DFT results

According to CHGNet 0.3.0 (machine-learned potential), K2Cd2STeSe (space group Cm) (-0.75% biaxial strain in the (001) plane) has a V/N of 33.3 Å³ per atom.
At the vdW-DF2 level, ScSiO (space group R-3m) shows a V/N of 15.6 Å³ per atom.